With HSE06@PBE, we obtain for CdIn2Se2Te2 [Fmm2, orthorhombic] a calculated band gap of 0.89 eV.
Calculations on ScInGe [F-43m, cubic] with PET-MAD-S 1.6 (machine-learned potential) yield a lowest ω_opt(Γ) (< 0 if imaginary) of 23.70 cm⁻¹.